VPt4Pd2 [C2/m], (001)-oriented surface, 12.2 Å thick film | r²SCAN | avg. NN distance r_NN 2.608 angstrom | slab thickness d between the centres of the outermost atoms 10.73 angstrom | minimum atomic pair distance r_min 2.484 angstrom
Cd3Zn4S3Te4 [R3m], point defect Bi_S (site 2 of 3), 1/9 substitution | GAM (remark: doubtful: it includes the strain energy of another functional's geometry) | substitutional energy 2.58 eV
LuPdSi [Fdd2] | PBEsol (remark: doubtful: it relaxed to a cell whose proportions differ from the given one's by over 8%) | mean atomic volume 18.8 Å3/atom
InGa7P7As [Cm], neutral P-on-Ga antisite (site 3 of 4), 32-atom cell, from the pure elements | PET-OMat-S (machine-learned potential) | defect formation enthalpy ΔH_f 2.45 eV
HfO2 [P42/nmc], Te substituting for Hf, 1 in 16 | PBEsol | substitutional energy 8.22 eV
Nb8Pd [Fmmm], (001)-oriented surface, 20.6 Å thick film | PBEsol | work function 4.65 eV
Rb2LiAlH6 [Fm-3m], (110)-oriented surface, 5.6 Å thick film | HSE06 | slab thickness d between the centres of the outermost atoms 4.933 angstrom | minimum atomic pair distance r_min 1.673 angstrom
Hg15BiO16 [Cm] | HSE06+D3(BJ) | calculated maximum gap around the Fermi energy 1.132 eV | calculated ε(lowest unoccupied) − ε(highest occupied) 0.000 eV